{"formula": "LaFe2CoC", "sg": "P4/mmm, tetragonal", "xc": "SevenNet-l3i5 (machine-learned potential)", "shear modulus (Hill average) [GPa]": 36.44, "Young's modulus (Hill average) [GPa]": 102.9, "elastic constant C11 [GPa]": 351.4, "elastic constant C12 [GPa]": 139.1, "elastic constant C13 [GPa]": 132.4, "elastic constant C33 [GPa]": 266.4}
{"formula": "TaSiSe2", "sg": "P63/mmc", "xc": "HSE06", "remark": "without LO-TO splitting", "highest zone-center phonon [cm-1]": 294}
{"formula": "Al4Te2SeS", "sg": "R3m, rhombohedral", "xc": "PET-OMAD-S+D3(BJ) (machine-learned potential)", "lowest optical phonon at the zone centre (negative if imaginary) [cm⁻¹]": 27.26}
{"formula": "Ta2AlWN2", "sg": "P21/m", "xc": "SevenNet-0 (machine-learned potential)", "remark": "without LO-TO splitting", "highest zone-center phonon [cm-1]": 532}
{"formula": "PbGeP2", "sg": "I-42d, tetragonal", "xc": "optB88-vdW", "volume [Å³/atom]": 25.1}
{"formula": "Ni5AuIn9", "sg": "P31m", "xc": "PBEsol", "density of states within about 0.4 eV of the Fermi level [states/eV per atom]": 0.300, "shear modulus (Hill average) [GPa]": 48.54, "Young's modulus (Hill average) [GPa]": 126.6, "elastic constant C11 [GPa]": 163.3, "elastic constant C12 [GPa]": 88.34, "elastic constant C13 [GPa]": 63.71}
{"formula": "cubic PbZrO3", "xc": "GW (G0W0 from r²SCAN)", "calculated band gap [eV]": 2.81}
{"formula": "Rh2Ni3", "sg": "Immm", "case": "+0.75% biaxial strain in the (001) plane", "xc": "PET-OMat-S (machine-learned potential)", "volume [Å³/atom]": 12.3}